DFT results

Calculations on a free-standing (0001)-cut membrane of corundum-structured Al₂O₃ (R3̄c) comprising 7 cationic layers ((a, b, c) = (4.8, 4.8, 13.0) Å for indexing, bare slab in a (2 × 2) simulation cell) with r²SCAN+rVV10 (remark: not checked against measurements; the k-mesh can miss a band edge) yield an electron affinity (EA) based on the bulk conduction band edge, averaged over the top and bottom surfaces of -0.42 eV.